First-principles data

| crystal | space group | method | largest single-site spin moment (m_max) [Bohr magnetons] |
|---|---|---|---|
| Zn3Eu2Si | Pmc2_1 | PBE+U | 6.740 |